Calculated properties

Crystal, Symmetry, Case, Method, Average distance between the defect Si atom and 3 neighboring O atoms [angstrom], d(N–Si) at the defect [angstrom]
α-alumina, No. 167, "nitrogen–silicon defect pair (N_O–Si_Al), C1 geometry, q = +1", PBEsol at r²SCAN's lattice, 1.801, 1.790